gaseous RuHCl4I
functional: ωB97M-V//ωB97X-V
remark: the singlet is spin-contaminated, so the true gap may be twice this; spin-contaminated; a species has a lower, rearranged form
E_S − E_T: 39.5 kJ mol⁻¹

gaseous Mo(CH3CH(CH3)O)Br3
functional: r²SCAN-D4//ωB97X-D3(BJ)
remark: the singlet is spin-contaminated, so the true gap may be twice this
E_S − E_T: 39.4 kJ mol⁻¹